First-principles data

Task: estimate the r²SCAN+rVV10 result for the reaction As-As + HF → As-F + H-As of one molecule with one As-As bond in a-As2Se3 (typical single bond, r = 2.52 Å, attacked As (2 Se, 1 As), leaving As (2 Se, 1 As, at 93° and 106° to the bond)) (remark: a learned potential made the glass).
Answer: zero-point vibrational energy correction for the pre-reactive complex with respect to the separated molecule and glass 0.04 eV and zero-point vibrational energy correction to the reaction energy (isolated molecule and bare glass as reactants) 0.00 eV

Task: estimate the r²SCAN+rVV10 result for the reaction Hf-O + H2 → Hf-H + H-O of one molecule with one Hf-O bond in amorphous Hf2Si2O5N2 (at one 2.33 Å bond picked as typical, with the attacked Hf bonded to 5 O and 2 N, and the leaving O to 1 Si and 2 Hf at angles of 87° and 108° to the bond) (remark: a learned potential made the glass).
Answer: zero-point vibrational energy correction for the pre-reactive complex with respect to the separated molecule and glass 0.20 eV

Q: What does r²SCAN+rVV10 give for the reaction Si-O + NH3 → Si-NH2 + H-O of one molecule with one Si-O bond in a-ZrSiO4 (single site chosen for a low-energy product: bond length 1.68 Å, Si under attack bound to 4 O, departing O bound to 1 Si and 2 Zr with angles of 101° and 129° to that bond) (remark: a learned potential made the glass; other bonds change too)?
A: The zero-point vibrational energy correction for the pre-reactive complex with respect to the separated molecule and glass is 0.13 eV, the zero-point energy (ZPE) contribution to the transition state energy, referenced to the isolated molecule and the empty glass is 0.01 eV and the zero-point vibrational energy correction to the reaction energy (isolated molecule and bare glass as reactants) is 0.12 eV.

Task: estimate the r²SCAN+rVV10 result for the reaction B-C + CH3OH → B-OCH3 + H-C of one molecule with one B-C bond in amorphous Si28B24N54C8H10 cell representing SiBCN with 8 at.% H (one typical scissile bond (1.6 Å), attack at B bearing 2 N and 1 C, leaving-group C attached to 2 B and 2 Si at 92°, 118° and 121° to the scissile bond) (remark: the glass is a bond-switching model; other bonds change too; this glass's gap and easiest reactions may be those of defects).
Answer: zero-point vibrational energy correction for the pre-reactive complex with respect to the separated molecule and glass 0.09 eV

Task: estimate the r²SCAN+rVV10 result for the reaction Ge-Se + HF → Ge-F + H-Se of one molecule with one Ge-Se bond in amorphous GeSe (at one 2.55 Å bond picked for a low transition state, with the attacked Ge bonded to 2 Se, and the leaving Se to 2 Ge at an angle of 107° to the bond) (remark: a learned potential made the glass).
Answer: zero-point vibrational energy correction for the pre-reactive complex with respect to the separated molecule and glass 0.04 eV